First-principles data

DFT (PBEsol) run on Sr3Zn4Al2 (001) surface [C2/m, no. 12] finished: work function = 2.62 eV
r2SCAN meta-GGA run on Au2Al3 [P-3m1], (01-12) surface finished: work function = 4.66 eV
r2SCAN meta-GGA run on Fe4CoAl (101) surface [P4/mmm, no. 123] finished: work function = 4.07 eV
DFT (PBEsol) run on MoCoB2 [Pnma], (112) surface, no spin finished: work function = 5.20 eV